First-principles data

Formula & Symmetry & Method & Remark & ΔH$_{f}$ [eV per atom] \\
\hline
V$_{4}$Mn$_{5}$O$_{12}$ & C2/c & DFT (PBEsol) & - & -1.89 \\
CaPtAl$_{4}$Ge$_{2}$ & R$\bar{3}$m & r2SCAN meta-GGA & - & -0.68 \\
WMo$_{2}$S$_{2}$Te$_{4}$ & P3m1 & r2SCAN meta-GGA & doubtful: it includes the strain energy of another functional's geometry & -0.41 \\
C10H8BCl2N2 & P-1 & rVV10 & - & -0.25 \\
HfMnRhFe & P$\bar{4}$2m & r2SCAN meta-GGA & doubtful: it includes the strain energy of another functional's geometry & -0.33 \\
FrKNaP & P$\bar{3}$m1 & DFT (PBEsol) & - & -0.25 \\
In3AlO6 & Cmc21 & DFT (PBEsol) & - & -1.96 \\
NbSn2PtTe8 & P2/m & vdW-DF2 & doubtful: it includes the strain energy of another functional's geometry & -0.05 \\
Mg$_{2}$Cd$_{3}$ZnO$_{6}$ & P2/m & revTPSS & doubtful: it includes the strain energy of another functional's geometry & -1.55 \\
Rb$_{2}$K$_{2}$ZnP$_{2}$ & R$\bar{3}$m & r2SCAN meta-GGA & - & -0.50 \\
Ca$_{2}$Al$_{3}$GaB$_{4}$O$_{14}$ & R3 & SevenNet-0 (machine-learned potential) & - & -2.78 \\
BaSr$_{2}$Zn$_{4}$ & Immm & DFT (PBEsol) & - & -0.16 \\
Hf$_{8}$FeCoZn$_{2}$ & I4/mmm & HSE06 hybrid DFT & doubtful & -0.15 \\
CoPtZrSi2 & No. 22 & r2SCAN meta-GGA & - & -0.84 \\
CaZrN$_{2}$ & P4/nmm & DFT-LDA & - & -1.67 \\
LaAu$_{4}$Ag & F$\bar{4}$3m & OFR2 & - & -0.49 \\
U$_{2}$Fe$_{3}$Ge & P6$_{3}$/mmc & HSE06 hybrid DFT & doubtful: it includes the strain energy of another functional's geometry & 0.44 \\
PtPd$_{2}$Tl & P4/mmm & DFT-LDA & - & -0.17 \\
BiOF & P3m1 & rev-vdW-DF2 & - & -1.69 \\
Hf$_{2}$TaWC$_{4}$ & C2/m & SevenNet-0 (machine-learned potential) & - & -0.67 \\
HfZr$_{2}$NbS$_{8}$ & C222 & MS1 & - & -1.31 \\
Hf$_{2}$CBi & P6$_{3}$/mmc & optPBE-vdW & - & -0.63 \\
Ag$_{2}$CuSiO$_{4}$ & I$\bar{4}$ & r2SCAN meta-GGA & - & -1.30 \\
Nd$_{2}$MnIr$_{4}$As$_{3}$ & P$\bar{4}$m2 & r2SCAN meta-GGA & - & -0.84 \\